Formula & Symmetry & Case & Theory & Result \\
\hline
BaSb$_3$ & C2/m & Bi$_{\mathrm{Sb}}$ defect (3-fold site), 1/24 substitution & DFT-HSE06 & density of states within about 0.4 eV of the Fermi level 0.112 states/eV per atom \\
Ti$_2$PdZn & F$\bar{4}$3m & Mn$_{\mathrm{Ti}}$ defect (next to 4 Pd and 4 Ti), 1/16 substitution & DFT-HSE06 & density of states within about 0.4 eV of the Fermi level 0.539 states/eV per atom; spin polarisation near the Fermi level 31.54 %; net spin moment of the cell 23.73 μB; largest spin moment on one atom 4.330 μB \\